DFT results

RPBE ΔSCF on r²SCAN+rVV10 geometries gives a surface Ag atom (bonded to 9 Ag, and to Mo of the adsorbate; 0.2 Å below the adsorbate-free surface's top heavy atom) beside the adsorbed product of the step MoCl5 → MoCl4* + Cl* on bare Ag(111) slab (adsorption density 0.87 nm⁻²) (remark: its lab check passed, but had no case like this; may be in another magnetic state; the product may have lower forms) an EB(Ag 3d5/2) (EF = 0, calibrated to one experimental line) of 367.34 eV and an Ag 3d5/2 chemical shift referenced to the substrate's own Ag 3d5/2 line of -0.97 eV.